Simulation summary

HfO₂ (polar orthorhombic Pca2₁) doped with Sc on 6.25% of the cation sublattice and charge-balanced by vacancies on 1.56% of O sites (clamped to the polar phase's (001) plane at -2% biaxial strain, in its own lowest orientation, one quasi-random Hf30Sc2O63 cell) was studied in PBEsol (remark: not checked against measurements), where its shortest edge of the pseudocubic cell equals 4.917 Å, its middle edge of the pseudocubic cell equals 5.117 Å and its longest edge of the pseudocubic cell equals 5.244 Å.
Within LDA, Pca2₁ Hf₀.₅Zr₀.₅O₂ (clamped to the polar phase's (011) plane at 0% biaxial strain, in its own lowest orientation, one quasi-random Hf16Zr16O64 cell) (remark: not checked against measurements) is found to have a shortest edge of the pseudocubic cell of 4.997 Å, a middle edge of the pseudocubic cell of 5.014 Å and a longest edge of the pseudocubic cell of 5.198 Å.
Within LDA, Y-doped monoclinic ZrO₂ (P21/c) with Y on 12.5% of cation sites and charge-compensating vacancies on 3.12% of O sites (clamped to the polar phase's (001) plane at 0% biaxial strain, in its own lowest orientation, one quasi-random Zr28Y4O62 cell) (remark: not checked against measurements) is found to have a shortest edge of the pseudocubic cell of 5.056 Å, a middle edge of the pseudocubic cell of 5.220 Å and a longest edge of the pseudocubic cell of 5.275 Å.
Within r2SCAN, HfO₂ in the orthorhombic Pbcn structure with 6.25% La on the cation sublattice and 1.56% charge-compensating vacancies on the O sublattice (clamped to the polar phase's (001) plane at -3% biaxial strain, in its own lowest orientation, one quasi-random Hf30La2O63 cell) (remark: not checked against measurements) is found to have a shortest edge of the pseudocubic cell of 4.905 Å, a middle edge of the pseudocubic cell of 5.123 Å and a longest edge of the pseudocubic cell of 5.815 Å.